First-principles data

## SrO (100)/GeSe (100) heterojunction, lattice match 2
r2SCAN+rVV10 with HSE06 band edges results
valence band offset E<sub>v</sub>(SrO) − E<sub>v</sub>(GeSe): -1.99 eV
conduction band offset E<sub>c</sub>(SrO) − E<sub>c</sub>(GeSe): 1.45 eV

## BP (100)/ScAlN<sub>2</sub> (010) [wurtzite (10-10)] heterojunction
r2SCAN+rVV10 with HSE06 band edges results
valence band offset E<sub>v</sub>(BP) − E<sub>v</sub>(ScAlN<sub>2</sub>): 2.31 eV
conduction band offset E<sub>c</sub>(BP) − E<sub>c</sub>(ScAlN<sub>2</sub>): 0.0455 eV

## Fm-3m BaF2(110) on I41/amd ZrSiO4(100)
r2SCAN+rVV10 with HSE06 band edges results
valence band offset E<sub>v</sub>(BaF<sub>2</sub>) − E<sub>v</sub>(ZrSiO<sub>4</sub>): -1.50 eV
conduction band offset E<sub>c</sub>(BaF<sub>2</sub>) − E<sub>c</sub>(ZrSiO<sub>4</sub>): 0.846 eV

## Fm-3m SrCl2(111) on Pnma MgB4(100)
r2SCAN+rVV10 with HSE06 band edges results
valence band offset E<sub>v</sub>(SrCl<sub>2</sub>) − E<sub>v</sub>(MgB<sub>4</sub>): -4.64 eV
conduction band offset E<sub>c</sub>(SrCl<sub>2</sub>) − E<sub>c</sub>(MgB<sub>4</sub>): 1.33 eV